## zinc blende Ga0.75Sc0.25N with compensating vacancies on 4.17% of the cation sites and compensating vacancies on 4.17% of the N sites, stress-free, one quasi-random Ga34Sc12N46 cell
r²SCAN+rVV10 results
remark: not checked against measurements
relative energy with respect to the wurtzite phase: 85.5 meV per formula unit

## one Y atom on free-standing pristine monolayer 1H-TaS2
rev-vdW-DF2 results
remark: the same calculation in r2SCAN+rVV10 missed its lab check
maximum binding energy over all sites, relative to the free atom (positive = bound): 6.66 eV
transition-state energy relative to the isolated atom, for passage through the sheet: -2.69 eV
energy change on moving one Y atom from the bulk to its most stable site: -2.43 eV
relative energy of the pass-through transition state (zero: Y atom in its bulk): 1.54 eV